Calculated properties

At the VASP (PBE) with the Peierls-Nabarro model level, W-4Re (ε_glide = −1%, ε_normal = +1%) shows a shear modulus G of 151 GPa, a tetragonal shear constant C′ of 158 GPa and a Peierls–Nabarro stress of 4.80 GPa.